Simulation summary

* KH$_{2}$Br$_{3}$ [No. 15]: r2SCAN+rVV10 enthalpy of formation -0.82 eV per atom
* gold(I) bromide (AuBr) [No. 138]: HSE06 with spin-orbit coupling HSE06 direct–fundamental gap difference including SOC 0.06 eV, HSE06 energy gap without minus with spin-orbit interaction 0.10 eV
* niobium oxide dibromide (NbOBr$_{2}$) [No. 5]: r2SCAN+rVV10 theoretical Kane energy at the minimum direct band gap 0.00 eV
* Rb$_{2}$Zn$_{3}$Te$_{4}$ [No. 21]: HSE06 theoretical E$_{gap}$ 2.25 eV
* ZrBeZn [No. 186]: linear response in PBEsol electron-phonon coupling constant λ 0.25
* Ca$_{2}$TlPb [No. 225]: PBE enthalpy of formation -0.49 eV per atom
* (HBr)(HI)$_{2}$ [No. 36]: r2SCAN+rVV10 theoretical E$_{g}$ (direct) 3.74 eV
* Ba$_{3}$SrPb$_{3}$Si [No. 44]: r²SCAN density ρ 6.27 g/cc, signed distance to the hull of all other phases (positive above) 53 meV per atom, cohesion energy 3.31 eV per atom, electronic DOS g(E$_{F}$) 0.28 per eV per atom
* Cs$_{7}$CdBC$_{57}$ [No. 6], wavelength: 633, thickness: 10: r²SCAN polarised reflectance contrast ΔR at 633 nm 52 points, red-green coordinate a* minus yellow-blue coordinate b* 43
* Sr$_{2}$VN$_{3}$ [No. 15]: r²SCAN m$_{e}$* 0.89 mₑ
* La2AsO4(N3) [C2/m]: r2SCAN+rVV10 enthalpy of formation -2.06 eV per atom
* lithium metathiogermanate (Li$_{2}$GeS$_{3}$) [No. 36]: r²SCAN density ρ 2.50 g/cc, signed distance to the hull of all other phases (positive above) 24 meV per atom, cohesion energy 3.65 eV per atom
* LiW4O8 [P-4]: r²SCAN magnetization M 0.00 μB per atom
* ZrGeTe$_{3}$Se [No. 11]: r2SCAN+rVV10 m$_{e}$* 0.44 mₑ
* Bi$_{2}$ScAlO$_{6}$ [No. 146]: G0W0@r2SCAN (with r2SCAN's spin-orbit coupling added) theoretical E$_{g}$^dir (G0W0+SOC) 4.06 eV, theoretical difference between the direct and fundamental band gaps (G0W0+SOC) 0.05 eV
* scandium oxybromide (ScOBr) [No. 59]: evGW0 from PBE E$_{g}$^dir (evGW₀) 6.93 eV